First-principles data

crystal, space group, system, functional, remark, surface energy [J/m2]
Cu11Ga3, Amm2, (102) surface, r2SCAN, -, 1.46
CoEr6Te2 (011), Amm2, no spin, PBEsol, -, 0.81
As16HgSn8Zn7 (103), I-4, -, r2SCAN, may be polar, 0.74
K4P3 (001), Cmcm, -, r2SCAN, may be polar, 0.29
Pd6Ag3Ge, P21/m, (10-1) surface, r2SCAN, -, 1.34
CuHg2Te3, Imm2, (100) surface, r²SCAN+rVV10, -, 0.39
Al2CTa3 (221), P4132, -, r2SCAN, -, 2.55
Ta4Ni3, P6/mmm, "(0001) surface, no spin", r2SCAN, -, 2.36